First-principles data

Y3AlO6 (Cmc21) by r2SCAN => theoretical density 4.96 g/cm³, ΔE vs. competing phases 15 meV/atom, cohesive energy per atom 7.04 eV/atom
KAu6In4 (P-6) by r2SCAN+rVV10 => theoretical density 11.71 g/cm³, ΔE vs. competing phases 29 meV/atom, cohesive energy per atom 3.39 eV/atom, total density of states (TDOS) at EF 0.34 per eV per atom
HfZrN2 (#166) by r2SCAN => theoretical density 10.45 g/cm³, ΔE vs. competing phases 49 meV/atom, cohesive energy per atom 7.35 eV/atom, total density of states (TDOS) at EF 0.31 per eV per atom
LiCaAs (#62) by r2SCAN+rVV10 => theoretical density 3.34 g/cm³, ΔE vs. competing phases -85 meV/atom, cohesive energy per atom 3.54 eV/atom